First-principles data

- SiH2I + F channel of gas-phase SiH2FI dissociation: PBE0-D3(BJ)//ωB97X-D3(BJ) (remark: not checked against measurements) bond dissociation energy at 0 K 6.15 eV